Calculated properties

PBEsol gives the (101) surface of LaPt2Al2 (P4/nmm) a surface energy σ of 1.37 J/m2.
r²SCAN predicts that the (101) face of NbAcO4 (I41/a) has a surface energy σ of 0.99 J/m2.